DFT results

ordered Zn₀.₅Cd₀.₅O (No. 123), ε_[001] = +2.4%, uniaxial
functional: LDA
DOS near EF (about ±0.2 eV): 0.085 states/eV per atom

Ce₄Mn₄SiGe₃ (No. 107), under an applied pressure of 15 GPa
functional: r²SCAN
remark: without LO-TO splitting
top zone-centre optical mode: 403 cm⁻¹